HSE06 run on interstitial H near the Si₀.₅Ge₀.₅/Si(001) interface, with the Si₀.₅Ge₀.₅ pseudomorphic, 4.1 Å into the Si from interface 1, bonded to 2 Si at charge +1, bonded to 1 Si at charge -1 (remark: one site in one model; this method missed its lab check) finished: disproportionation energy U_eff for 2 D^q → D^(q+1) + D^(q−1), q = 0 = -0.28 eV
DD-PBE0 run on a-Ga-Zn-O (Ga:Zn = 2:1) containing an O_i defect, at a site where it rests at charge 0 as a peroxide ion, with O bonded to Ga at 2.06 Å, Ga at 2.22 Å, and O bonded to Ga at 1.95 Å, Ga at 2.08 Å (remark: a learned potential made the glass; not checked against measurements, and a related check on crystals missed; a single hole may be bound too weakly; one site in one model) finished: effective Hubbard correlation energy U of the defect = -0.36 eV
HISS run on V_O near the a-HfO₂/a-InGa₃Zn₂O₈ interface, 5.5 Å into the amorphous HfO2 from interface 2, at a site bonded to 4 Hf (remark: one site in one model; a nearby site is lower; a lower state of another sort isn't counted; a lower structure may be missing; the same calculation in HSE06 missed its lab check) finished: disproportionation energy U_eff for 2 D^q → D^(q+1) + D^(q−1), q = +1 = 0.79 eV
HISS run on an interstitial O2 molecule in amorphous In-Zn oxide (In:Zn = 2:1), at a site beside a void where it rests at charge 0 as a triplet O2 molecule, with O bonded to no metal, and O bonded to no metal (remark: a learned potential made the glass; not checked against measurements, and a related check on crystals missed; one site in one model) finished: effective Hubbard correlation energy U of the defect = 1.04 eV
HSE06 (relaxed in HSE06) run on amorphous In-Zn-O (In:Zn = 1:1) containing one interstitial O₂ molecule, at a site beside a void where it rests at charge 0 as a triplet O2 molecule, with O bonded to no metal, and O bonded to no metal (remark: a learned potential made the glass; not checked against measurements, and a related check on crystals missed; one site in one model) finished: effective Hubbard correlation energy U of the defect = 0.50 eV
HSE06 run on a-InGaZnO (In:Ga:Zn = 1:2:1) with one O atom replaced by N, at an O site originally bonded to Ga at 1.86 Å, In at 2.06 Å, In at 2.16 Å (remark: a learned potential made the glass; not checked against measurements, and a related check on crystals missed; a single hole may be bound too weakly; one site in one model; may include the glass's own relaxation) finished: effective Hubbard correlation energy U of the defect = 0.34 eV
DD-PBE0 run on oxygen interstitial (O_i) in low-density amorphous InGaZnO₄, density 4.75 g/cc, at a site where it rests at charge 0 as a peroxide ion, with O bonded to Zn at 1.95 Å, In at 2.15 Å, and O bonded to Zn at 2.12 Å, In at 2.29 Å, In at 2.31 Å (remark: a learned potential made the glass; not checked against measurements, and a related check on crystals missed; a single hole may be bound too weakly; one site in one model) finished: effective Hubbard correlation energy U of the defect = -0.18 eV
r²SCAN run on interstitial C near the interface of SiO₂ on the polar faces of 4H-SiC, 0.5 Å into the 4H-SiC from interface 1, the Si face, (0001), of 4H-SiC against SiO2, bonded to 2 C + 1 Si at charge +2, bonded to 1 C + 3 Si at charge -2 (remark: one site in one model; a lower state of another sort isn't counted; the same calculation in HSE06 missed its lab check) finished: disproportionation energy U_eff for 2 D^q → D^(q+1) + D^(q−1), q = 0 = 1.13 eV
TASK run on interstitial H near the interface of Al2O3 on As-terminated In0.5Ga0.5As(001), 9.2 Å into the In0.5Ga0.5As from interface 1, the upper As-terminated (001) face of In0.5Ga0.5As against Al2O3, bonded to 1 As + 1 In at charge +1, bonded to 1 Ga at charge -1 (remark: one site in one model; its depth differs with its charge; the same calculation in HSE06 missed its lab check) finished: disproportionation energy U_eff for 2 D^q → D^(q+1) + D^(q−1), q = 0 = -0.94 eV
r²SCAN run on a-InGaZnO (In:Ga:Zn = 4:2:3) with one O atom replaced by N, at an O site originally bonded to Ga at 1.89 Å, Ga at 1.92 Å, In at 2.29 Å, In at 2.30 Å (remark: a learned potential made the glass; not checked against measurements, and a related check on crystals missed; a single hole may be bound too weakly; one site in one model) finished: effective Hubbard correlation energy U of the defect = -0.12 eV
DD-PBE0 run on a-In-Ga-O (In:Ga = 2:1) containing an O_i defect, at a site where it rests at charge 0 as a peroxide ion, with O bonded to Ga at 2.03 Å, In at 2.17 Å, In at 2.58 Å, and O bonded to Ga at 2.13 Å, In at 2.23 Å (remark: a learned potential made the glass; not checked against measurements, and a related check on crystals missed; a single hole may be bound too weakly; one site in one model) finished: effective Hubbard correlation energy U of the defect = -1.49 eV
HSE06+D3(BJ) run on H_i near the a-HfO₂/1L-MoS₂ interface, 0.3 Å into the monolayer MoS2 from interface 1, bonded to 1 O at charge +1, bonded to 1 Hf at charge -1 (remark: one site in one model; its depth differs with its charge; this method missed its lab check) finished: disproportionation energy U_eff for 2 D^q → D^(q+1) + D^(q−1), q = 0 = -2.60 eV